Calculated properties

Q: What does r²SCAN give for a tetragonal SrPd₂Sb₂(101) slab (P4/nmm) (terminated by Sr over PdSb)?
A: The displacement of surface strontium atoms away from the middle of the slab is -0.41 Å.

Q: What does r²SCAN with HSE06 band edges give for Sn vacancy in Ag2BeSnS4 (I-4) (in the growth that favours it most) (remark: further charges may be stable)?
A: The formation energy E_f of the defect with charge -4 for a Fermi level at the top of the valence band is 10.02 eV.

Task: estimate the r²SCAN+rVV10 with HSE06 band edges result for a C_Sb center in orthorhombic K₂AgSb (Cmcm) (in the growth limit that most favours this defect).
Answer: formation energy for EF in the middle of the band gap 4.16 eV

Q: What does r²SCAN with HSE06 band edges give for a Li_Cd center in monoclinic Mg₅CdO₆ (C2/m) (remark: further charges may be stable)?
A: The zero-phonon line (ZPL) for electron capture at q = 0 is 3.91 eV, the reorganization energy for electron capture by the q = 0 defect is 1.23 eV, the average phonon energy for electron capture in charge state 0 is 64 meV, the lower limit on the Huang–Rhys factor for electron capture by a center of charge 0 is 19.3, the classical activation energy for non-radiative electron capture by a centre of charge 0 is 1.45 eV and the emission maximum assuming radiative electron capture by a center of charge 0 is 2.67 eV.